{"formula": "beryllium lead tin telluride (BePb₂SnTe₄)", "sg": "#10", "xc": "HSE06", "remark": "doubtful: it includes the strain energy of another functional's geometry", "E_form [eV/atom]": -0.19}